Calculations on Mg2RuRhAs2 in Ibam, no. 72 with r2SCAN meta-GGA yield an electron occupation of the 4p subshell per arsenic atom of 4.0 and a centroid of the occupied As 4p PDOS (E_F = 0) of -4.59 eV. With r2SCAN meta-GGA, we obtain for SrPuN2 in R-3m, no. 166 a Pu–N nearest-neighbor distance of 2.39 Å and a Sr–N nearest-neighbor distance of 2.73 Å.